## niobium tungsten iridium silicide Nb3WIr4Si4 (Pm)
DFT-PBEsol results
average Ir-site bond length (4 nearest neighbors): 2.404 angstrom